At the r²SCAN level, Y3PbGeSi2 (P-1) shows a density of states N(E) averaged over approximately E_F ± 0.4 eV of 0.418 states/eV per atom and an E_mix (ref. Y3Ge2Si2 and Y3Pb2Si2, both C2/m) of 20.34 meV atom⁻¹.
At the rev-vdW-DF2 level, P replacing Se (site 2 of 3) in triclinic Pt5Se6Te4 (P-1) (sublattice concentration 1/12) shows a density of states N(E) averaged over approximately E_F ± 0.4 eV of 0.348 states/eV per atom.
According to HISS, a (110)-oriented MgAgAs-type LuPtSb surface (11.4-Å-thick slab) (remark: doubtful: it includes the strain energy of another functional's geometry) has a surface energy σ of 1.37 J/m².
At the LAK level, tetragonal KLiAgVO4 (I-4) (remark: doubtful) shows an orientationally averaged effective hole mass (harmonic average) of 5.178 m0.
At the r²SCAN level, a (100)-oriented tetragonal Ca6GaAl surface (I4/mmm) (10.5-Å-thick slab) shows a theoretical band gap E_g of 0.00 eV.
At the r²SCAN level, a neutral Se vacancy (next to 1 Cr and 2 Nb) in a sheet of NbCr2Se6 (27-atom cell) shows a density of states N(E) averaged over approximately E_F ± 0.4 eV of 0.346 states/eV per atom, a DOS spin polarization near E_F of 28.40 %, a M_tot per cell of 14.88 Bohr magnetons and a max. atomic spin moment m_s of 2.642 Bohr magnetons.
At the BEEF-vdW level, tetragonal MoRhPt (I4mm) shows a density of states N(E) averaged over approximately E_F ± 0.2 eV of 0.831 states/eV per atom and an average v_F of 4.775 10⁵ m/s.
At the optB86b-vdW level, a (010)-oriented orthorhombic YB2C surface (Pbam) (3.4-Å-thick slab) (remark: doubtful: it includes the strain energy of another functional's geometry) shows a surface energy σ of 2.70 J/m².
At the r²SCAN level, a neutral Ba self-interstitial in tetragonal BaSrZn2 (P4/mmm) (32-atom supercell, elemental reference states) shows a formation energy E_f of 1.48 eV.
According to HSE, Bi substituting for Te in Ag2ZnGeTe4 (I-42m) (1 in 16) has a density of states N(E) averaged over approximately E_F ± 0.4 eV of 0.131 states/eV per atom.
According to HSE, Ag substituting for Ni (14-fold site) in ScNi5Al4 (P4/mmm) (1 in 20) has an energy of substitution of 1.72 eV.
According to r²SCAN, a (110)-oriented tetragonal Rh4PdAl5 surface (P4/mmm) (4.2-Å-thick slab) has a density of states N(E) averaged over approximately E_F ± 0.2 eV of 0.581 states/eV per atom.
At the AM05 level, a (100)-oriented monoclinic BiVO4 surface (C2) (12.6-Å-thick slab) shows an IP of 7.35 eV.
According to HSE, a (100)-oriented tetragonal AgPbSeF surface (P4/nmm) (8.2-Å-thick slab) has a CBM depth below vacuum of 3.05 eV.
At the optB86b-vdW level, a (001) thin film of La3Pt3P2 (roughly 8 angstroms thick, using the ordered phase's crystallographic axes, outermost platinum atoms replaced by palladium) shows a density of states N(E) averaged over approximately E_F ± 0.2 eV of 0.542 states/eV per atom.
At the r²SCAN level, Sr3AgIn (Cmcm) shows a cell parameter a of 5.737 Å, a unit-cell parameter b of 22.19 Å, a cell length c of 5.729 Å, a density ρ of 4.423 g/cm³, a mean NN distance of 3.406 Å and a minimum atomic pair distance r_min of 3.378 Å.